DFT results

We ran HSE06 (partly with r2SCAN force constants) + T-matrix and Boltzmann transport on substitutional manganese on the zinc site in ZnInGaO$_{4}$ (indium gallium zinc oxide) (space group R3m) (ordered model, charge +3, 2 unpaired electrons, no free-carrier scattering, 1e20 defects/cm³, averaged over directions) (remark: the same calculation in r2SCAN missed its lab check on dopants that give free carriers; the defect's scattering is probably a little low; leaves out scattering by the defect's spin or reorientation; the real, disordered material conducts heat much less well) and found that its 200 K lattice thermal conductivity is 24.1 W m⁻¹ K⁻¹, its 400 K lattice thermal conductivity is 12.1 W m⁻¹ K⁻¹ and its 600 K lattice thermal conductivity is 8.31 W m⁻¹ K⁻¹.
We ran PBEsol (partly with r2SCAN force constants) + T-matrix and Boltzmann transport on substitutional bismuth on the arsenic site in zinc-blende indium arsenide (neutral, 1e20 defects/cm³) (remark: the same calculation in r2SCAN missed its lab check; the host's gap nearly or wholly closes in this functional) and found that its 200 K lattice thermal conductivity is 17.2 W m⁻¹ K⁻¹, its 400 K lattice thermal conductivity is 9.16 W m⁻¹ K⁻¹ and its 600 K lattice thermal conductivity is 6.07 W m⁻¹ K⁻¹.